r2SCAN predicts that Zn substituting for Cu in orthorhombic CuGeO3 in Pmma (1 in 6) (remark: not the ground state) has a net μ$_{spin}$ per cell of 5 μ_B and a max. atomic spin moment m$_{s}$ of 0.711 μ_B.

TPSSh predicts that Se$_\text{Br}^{×}$ (site 1 of 2) in Tl$_{2}$SeBr$_{6}$ in I4/m (36-atom cell) has a net μ$_{spin}$ per cell of 1 μ_B and a max. atomic spin moment m$_{s}$ of 0.479 μ_B.

rMGGAC gives N$_\text{O}$ (site 1 of 3) in B-divanadium pentoxide (10% N) a net μ$_{spin}$ per cell of 1 μ_B and a max. atomic spin moment m$_{s}$ of 0.666 μ_B.

optB88-vdW predicts that In substituting for Ni (site 2 of 2) in Ni3V2O8 in Cmce (1 in 6) has a net μ$_{spin}$ per cell of 9 μ_B and a max. atomic spin moment m$_{s}$ of 1.446 μ_B.

SOGGA11 gives Fe$_\text{Cd}$ in CdSiP$_{2}$ (cadmium silicon diphosphide) in I-42d (1 in 10) a net μ$_{spin}$ per cell of 3.994 μ_B and a max. atomic spin moment m$_{s}$ of 3.050 μ_B.

r2SCAN+rVV10 gives P$_\text{O}$ (next to 3 Zr) in PbZrO$_{3}$ (lead(II) zirconate) in P2$_{1}$/c (1 in 24) a net μ$_{spin}$ per cell of 1 μ_B and a max. atomic spin moment m$_{s}$ of 0.391 μ_B.

HSE06 gives La$_\text{Ba}$ (site 2 of 2) in Ba$_{4}$TiRu$_{3}$O$_{12}$ in R-3m (1 in 8) a net μ$_{spin}$ per cell of 7 μ_B and a max. atomic spin moment m$_{s}$ of 1.255 μ_B.

r2SCAN gives a neutral P vacancy (site 1 of 2) in NaYP2S6 in P-1 (40-atom cell) a net μ$_{spin}$ per cell of 1 μ_B and a max. atomic spin moment m$_{s}$ of 0.219 μ_B.

LDA predicts that Cu$_\text{i}^{×}$ in PbB$_{2}$O$_{3}$F$_{2}$ in P31m (24-atom cell) (remark: doubtful) has a net μ$_{spin}$ per cell of 0.218 μ_B and a max. atomic spin moment m$_{s}$ of 0.021 μ_B.

vdW-DF2 gives Zr substituting for Sc in Lu2ScAlO6 in C2/m (1 in 4) a net μ$_{spin}$ per cell of 0.991 μ_B and a max. atomic spin moment m$_{s}$ of 0.470 μ_B.

r2SCAN predicts that Hg substituting for Al in AgCd2AlS4 in I-42m (1 in 4) (remark: doubtful: the moment doesn't fit the electron count, so bands are partly filled on this k-mesh) has a net μ$_{spin}$ per cell of 0.745 μ_B and a max. atomic spin moment m$_{s}$ of 0.085 μ_B.

PBEsol+U gives Cd$_\text{Lu}$ in LiLuC$_{2}$O$_{6}$ in R-3 (1 in 4) a net μ$_{spin}$ per cell of 1 μ_B and a max. atomic spin moment m$_{s}$ of 0.071 μ_B.